With HSEsol, we obtain for Sc2Ni2Ge3 (Cmcm, orthorhombic) an electronic density of states near the Fermi level (within about 0.4 eV) of 0.333 states/eV per atom.

With SOGGA, we obtain for Co2SeS (P-3m1) a calculated Eg of 0.0 eV.

With GW (G₀W₀@r2SCAN), we obtain for HfZrSi4C6 (Cm, monoclinic) a calculated Eg of 1.0 eV.

Calculations on CsEuTe2 (P63/mmc, hexagonal) (+1.2% uniaxial strain along [0001]) with r²SCAN yield an electronic density of states near the Fermi level (within about 0.2 eV) of 0.828 states/eV per atom, a spin polarization near the Fermi level of 75.68 %, a largest atomic spin magnetic moment of 6.287 μ_B, an energy relative to the unstrained structure of 0.509 meV/atom and an applied uniaxial stress (σ > 0 for tension) of 0.351 GPa.

With rev-vdW-DF2, we obtain for C10H14O4Pt (P-1, triclinic) (-2.4% biaxial strain in the (001) plane) a calculated Eg of 2.2 eV.

With r2SCAN+D3(BJ), we obtain for Na2Ba2UO2S4 (P-1) a calculated min. direct gap of 1.463 eV.

Calculations on CaPb2Se3 (I4/mmm) with PBE0 yield a calculated min. direct gap of 2.081 eV.

With r²SCAN, we obtain for NbVI6 (P-31m, trigonal) (+1.5% uniaxial strain along [11-20]) a magnetization M of 0.2 Bohr magnetons per atom.

With HSE, we obtain for Zn4SiGe3O12 (Cm, monoclinic) (+3% biaxial strain in the (010) plane) a calculated min. direct gap of 4.860 eV, an energy relative to the unstrained structure of 2.914 meV/atom and a half-trace of the in-plane stress tensor (compression negative) of 1.361 GPa.

With GGA-PBEsol, we obtain for PtCuGaZn (F-43m, cubic) (remark: without LO-TO splitting) an ω_max(Γ) of 179 cm⁻¹.

With vdW-DF-cx, we obtain for In3S4 (Cmmm, orthorhombic) (-3% uniaxial strain along [010]) an electronic density of states near the Fermi level (within about 0.2 eV) of 0.140 states/eV per atom and an applied uniaxial stress (σ > 0 for tension) of -3.647 GPa.

With r²SCAN, we obtain for wurtzite-stannite Ag2HgSnSe4 (+2% uniaxial strain along [001], other dimensions held) an energy relative to the unstrained structure of 2.743 meV/atom and an applied uniaxial stress (σ > 0 for tension) of 1.585 GPa.

Calculations on FeCoPBr (Pmm2, orthorhombic) with LDA (remark: doubtful: it includes the strain energy of another functional's geometry) yield an E_f of -0.2 eV/atom.

With LAK, we obtain for Cs2TlCl5 (I4mm, tetragonal) (-0.75% uniaxial strain along [110]) a direction-averaged hole mass mh (harmonic mean) of 2.103 mₑ, an energy relative to the unstrained structure of 0.108 meV/atom and an applied uniaxial stress (σ > 0 for tension) of -0.086 GPa.

Calculations on SbInO3 (Pnma) (+3.6% shear strain between [010] and [001]) with r²SCAN yield an energy relative to the unstrained structure of 4.444 meV/atom and a stress in shear of 2.928 GPa.

With HSE, we obtain for SrAg4Zn (P-6m2) a C44 of 22.78 GPa, a Poisson's ratio from the Hill-averaged bulk and shear moduli of 0.311, a polycrystalline longitudinal sound velocity of 3.534 km s⁻¹, a polycrystalline shear wave velocity of 1.851 km s⁻¹ and a Debye temperature (elastic) of 220.6 K.